First-principles data

O-precovered W(110) (θ = 0.5 ML, threefold hollows, 2×1 structure), reaction aniline → NHPh* + H* (by N-H scission, with the H going to the surface's O), 1.13 nm² cell | optB88-vdW//r2SCAN+rVV10 (remark: not checked against measurements) | energy change from isolated reactants to adsorbed products, surface annealed -0.67 eV